Simulation summary

Ca1 Ni9 Zn2 (space group P4/mbm, no. 127) by r²SCAN => intraband plasma frequency 4.01 eV, root-mean-square Fermi velocity 3.55 ×10⁵ m/s, ρλ 15.0 ×10⁻¹⁶ Ω m², minimum unscreened plasma frequency 3.42 eV, largest intraband plasma frequency 4.97 eV, resistivity × MFP along the best axis 8.88 ×10⁻¹⁶ Ω m²
Cu1 La2 Pt1 (space group P2₁/m, no. 11) by r²SCAN => intraband plasma frequency 3.99 eV, root-mean-square Fermi velocity 3.99 ×10⁵ m/s, ρλ 13.6 ×10⁻¹⁶ Ω m², minimum unscreened plasma frequency 3.65 eV, largest intraband plasma frequency 4.48 eV, resistivity × MFP along the best axis 10.9 ×10⁻¹⁶ Ω m²
V6RhAs (space group Pm-3) by r²SCAN => intraband plasma frequency 2.45 eV, root-mean-square Fermi velocity 1.61 ×10⁵ m/s, ρλ 14.8 ×10⁻¹⁶ Ω m²
Al1 Cu1 Ni2 (space group Cmmm, no. 65) by r²SCAN => intraband plasma frequency 5.37 eV, root-mean-square Fermi velocity 5.89 ×10⁵ m/s, ρλ 10.3 ×10⁻¹⁶ Ω m², minimum unscreened plasma frequency 4.19 eV, largest intraband plasma frequency 6.74 eV, resistivity × MFP along the best axis 6.81 ×10⁻¹⁶ Ω m²
ScCoZn2 (space group Cmcm) by r²SCAN => intraband plasma frequency 2.99 eV, root-mean-square Fermi velocity 3.30 ×10⁵ m/s, ρλ 19.6 ×10⁻¹⁶ Ω m², minimum unscreened plasma frequency 2.80 eV, largest intraband plasma frequency 3.17 eV, resistivity × MFP along the best axis 18.0 ×10⁻¹⁶ Ω m²
As2 Cd1 Cu1 La2 O2 (space group P4̄m2, no. 115) by r²SCAN => intraband plasma frequency 2.46 eV, root-mean-square Fermi velocity 4.67 ×10⁵ m/s, ρλ 38.5 ×10⁻¹⁶ Ω m², minimum unscreened plasma frequency 0.58 eV, largest intraband plasma frequency 2.98 eV, resistivity × MFP along the best axis 26.2 ×10⁻¹⁶ Ω m²
B2 Ir2 La3 N3 (space group I4/mmm, no. 139) by r²SCAN => intraband plasma frequency 3.14 eV, root-mean-square Fermi velocity 4.82 ×10⁵ m/s, ρλ 25.3 ×10⁻¹⁶ Ω m², minimum unscreened plasma frequency 2.42 eV, largest intraband plasma frequency 3.45 eV, resistivity × MFP along the best axis 20.4 ×10⁻¹⁶ Ω m²
Cr1 Fe1 P2 (space group Pmc2₁, no. 26) by r²SCAN => intraband plasma frequency 1.24 eV, root-mean-square Fermi velocity 2.29 ×10⁵ m/s, ρλ 77.2 ×10⁻¹⁶ Ω m², minimum unscreened plasma frequency 0.46 eV, largest intraband plasma frequency 1.61 eV, resistivity × MFP along the best axis 48.4 ×10⁻¹⁶ Ω m²
Ag2 Cu1 Zn5 (space group I4/mmm, no. 139) by r²SCAN => intraband plasma frequency 8.55 eV, root-mean-square Fermi velocity 14.1 ×10⁵ m/s, ρλ 9.71 ×10⁻¹⁶ Ω m², minimum unscreened plasma frequency 8.15 eV, largest intraband plasma frequency 8.73 eV, resistivity × MFP along the best axis 9.25 ×10⁻¹⁶ Ω m²
Fe1 V11 (space group Immm, no. 71) by r²SCAN => intraband plasma frequency 5.30 eV, root-mean-square Fermi velocity 3.42 ×10⁵ m/s, ρλ 6.71 ×10⁻¹⁶ Ω m², minimum unscreened plasma frequency 4.91 eV, largest intraband plasma frequency 5.99 eV, resistivity × MFP along the best axis 5.23 ×10⁻¹⁶ Ω m²
C3 Nb2 P3 V4 (space group C2/c, no. 15) by r²SCAN => intraband plasma frequency 3.48 eV, root-mean-square Fermi velocity 3.64 ×10⁵ m/s, ρλ 15.6 ×10⁻¹⁶ Ω m², minimum unscreened plasma frequency 3.34 eV, largest intraband plasma frequency 3.68 eV, resistivity × MFP along the best axis 14.6 ×10⁻¹⁶ Ω m²
Au7 Ca3 Si2 (space group P2/m, no. 10) by r²SCAN => intraband plasma frequency 4.28 eV, root-mean-square Fermi velocity 6.81 ×10⁵ m/s, ρλ 19.5 ×10⁻¹⁶ Ω m², minimum unscreened plasma frequency 3.42 eV, largest intraband plasma frequency 4.73 eV, resistivity × MFP along the best axis 16.3 ×10⁻¹⁶ Ω m²
TiTa3Nb (space group C2/m) by r²SCAN => intraband plasma frequency 4.93 eV, root-mean-square Fermi velocity 3.52 ×10⁵ m/s, ρλ 7.89 ×10⁻¹⁶ Ω m², minimum unscreened plasma frequency 4.77 eV, largest intraband plasma frequency 5.13 eV, resistivity × MFP along the best axis 7.45 ×10⁻¹⁶ Ω m²
Ce1 Pd2 Zn3 (space group P6/mmm, no. 191) by r²SCAN => intraband plasma frequency 5.34 eV, root-mean-square Fermi velocity 5.46 ×10⁵ m/s, ρλ 10.5 ×10⁻¹⁶ Ω m², minimum unscreened plasma frequency 4.47 eV, largest intraband plasma frequency 6.74 eV, resistivity × MFP along the best axis 7.09 ×10⁻¹⁶ Ω m²
Ag1 Au2 Y1 (space group Pmmn, no. 59) by r²SCAN => intraband plasma frequency 5.10 eV, root-mean-square Fermi velocity 7.05 ×10⁵ m/s, ρλ 14.4 ×10⁻¹⁶ Ω m², minimum unscreened plasma frequency 4.58 eV, largest intraband plasma frequency 5.41 eV, resistivity × MFP along the best axis 12.8 ×10⁻¹⁶ Ω m²
Cd1 Pd2 Pr2 (space group P4/mbm, no. 127) by r²SCAN => intraband plasma frequency 3.62 eV, root-mean-square Fermi velocity 4.37 ×10⁵ m/s, ρλ 17.7 ×10⁻¹⁶ Ω m², minimum unscreened plasma frequency 3.59 eV, largest intraband plasma frequency 3.67 eV, resistivity × MFP along the best axis 15.6 ×10⁻¹⁶ Ω m²
As2 Pt5 (space group C2/c, no. 15) by r²SCAN => intraband plasma frequency 3.29 eV, root-mean-square Fermi velocity 3.81 ×10⁵ m/s, ρλ 18.9 ×10⁻¹⁶ Ω m², minimum unscreened plasma frequency 2.89 eV, largest intraband plasma frequency 3.47 eV, resistivity × MFP along the best axis 17.1 ×10⁻¹⁶ Ω m²
Y5Bi4As (space group I4/mmm) by r2SCAN+rVV10 => intraband plasma frequency 1.72 eV, root-mean-square Fermi velocity 5.46 ×10⁵ m/s, ρλ 94.6 ×10⁻¹⁶ Ω m², minimum unscreened plasma frequency 1.69 eV, largest intraband plasma frequency 1.78 eV, resistivity × MFP along the best axis 86.8 ×10⁻¹⁶ Ω m²
Mn2 Nb1 Rh3 (space group Cmmm, no. 65) by r²SCAN => intraband plasma frequency 2.73 eV, root-mean-square Fermi velocity 2.93 ×10⁵ m/s, ρλ 22.6 ×10⁻¹⁶ Ω m², minimum unscreened plasma frequency 2.45 eV, largest intraband plasma frequency 2.86 eV, resistivity × MFP along the best axis 20.7 ×10⁻¹⁶ Ω m²
Ir3 Mg1 V2 (space group P4/mmm, no. 123) by r²SCAN => intraband plasma frequency 5.02 eV, root-mean-square Fermi velocity 4.93 ×10⁵ m/s, ρλ 10.6 ×10⁻¹⁶ Ω m², minimum unscreened plasma frequency 3.52 eV, largest intraband plasma frequency 5.62 eV, resistivity × MFP along the best axis 8.75 ×10⁻¹⁶ Ω m²
Fe1 Hf2 Pd1 (space group P4/mmm, no. 123) by r²SCAN => intraband plasma frequency 4.21 eV, root-mean-square Fermi velocity 4.58 ×10⁵ m/s, ρλ 13.5 ×10⁻¹⁶ Ω m², minimum unscreened plasma frequency 2.74 eV, largest intraband plasma frequency 4.78 eV, resistivity × MFP along the best axis 10.9 ×10⁻¹⁶ Ω m²
Au2 Ca1 Zn3 (space group P6/mmm, no. 191) by r²SCAN => intraband plasma frequency 6.45 eV, root-mean-square Fermi velocity 8.99 ×10⁵ m/s, ρλ 12.0 ×10⁻¹⁶ Ω m², minimum unscreened plasma frequency 5.68 eV, largest intraband plasma frequency 7.76 eV, resistivity × MFP along the best axis 8.88 ×10⁻¹⁶ Ω m²
Sr2CaRh4Sb3 (space group P-4m2) by r²SCAN => intraband plasma frequency 2.64 eV, root-mean-square Fermi velocity 2.96 ×10⁵ m/s, ρλ 24.6 ×10⁻¹⁶ Ω m², minimum unscreened plasma frequency 2.46 eV, largest intraband plasma frequency 2.73 eV, resistivity × MFP along the best axis 23.3 ×10⁻¹⁶ Ω m²
Ba2 Mn1 Pt3 Sb4 (space group P4̄m2, no. 115) by r2SCAN+rVV10 => intraband plasma frequency 3.35 eV, root-mean-square Fermi velocity 5.20 ×10⁵ m/s, ρλ 26.8 ×10⁻¹⁶ Ω m², minimum unscreened plasma frequency 2.09 eV, largest intraband plasma frequency 3.82 eV, resistivity × MFP along the best axis 20.6 ×10⁻¹⁶ Ω m²